First-principles data

formula & space group & case & functional & remark & result \\
\hline
rhombohedral Pb4CdS4Se & R3m & - & LDA & - & formation energy -0.58 eV per atom \\
orthorhombic KHSe & Ama2 & - & PET-MAD-S 1.6 (machine-learned potential) & doubtful: it relaxed to a cell whose proportions differ from the given one's by over 8% & lowest optical phonon at the zone centre (negative if imaginary) 33.16 cm⁻¹ \\
tetragonal Ti4Ag & I4/mmm & - & optB86b-vdW & - & volume 16.8 Å³ per atom \\
CrB-type VB & - & -2.4% uniaxial strain along [010], other dimensions held & HISS & - & lowest optical phonon at the zone centre (negative if imaginary) 248.3 cm⁻¹ \\
chalcopyrite ZnGeSb2 & - & +3% biaxial strain in the (001) plane, other dimensions held & r2SCAN & without LO-TO splitting & highest zone-center phonon frequency 210 cm⁻¹ \\
tetragonal HfZr4Zn3 & P4/mmm & - & PBEsol & without LO-TO splitting & highest zone-center phonon frequency 192 cm⁻¹ \\
orthorhombic KIn2 & Imma & - & HSE06 & - & volume 32.4 Å³ per atom \\
monoclinic HfZrTiN3 & C2 & - & r2SCAN & - & lattice constant a 5.469 Å; lattice constant b 9.479 Å; lattice constant c 3.158 Å; density 8.931 g/cm³; mean distance to the nearest neighbour 2.205 Å; mean distance from Ti to its 6 nearest neighbours 2.217 Å \\
trigonal GaAl2Sb3 & P3m1 & at 4 GPa & GLLB-SC & - & theoretical smallest direct gap 1.298 eV \\
tetragonal NaAlO2 & I-42d & - & LDA & without LO-TO splitting & highest zone-center phonon frequency 814 cm⁻¹ \\
YHfCu4 & P4/mmm & - & PBEsol & - & resistivity times mean free path, ρλ (in the basal plane) 12.35 10⁻¹⁶ Ω m²; resistivity times mean free path, ρλ (along c) 55.14 10⁻¹⁶ Ω m²; Poisson's ratio (Hill average) 0.345 \\
orthorhombic VP & Cmcm & - & SevenNet-l3i5 (machine-learned potential) & doubtful: it relaxed to a cell whose proportions differ from the given one's by over 8%; without LO-TO splitting & highest zone-center phonon frequency 356 cm⁻¹ \\
cubic Tl2SBr6 & Fm-3m & - & HSE06 & - & volume 31.4 Å³ per atom \\
Al3NP2 & P3m1 & -1% biaxial strain in the (0001) plane & HSE06 & - & strain normal to the (0001) plane 0.456 % \\
Pb2SnSSe2 & Imm2 & - & r2SCAN+SOC & doubtful: the gap is so narrow that the bands may be crossed or inverted & theoretical smallest direct gap 0.022 eV \\
monoclinic Cu2CdGeSe3Te & Cm & +1% uniaxial strain along [010] & PBEsol & - & volume 24.0 Å³ per atom \\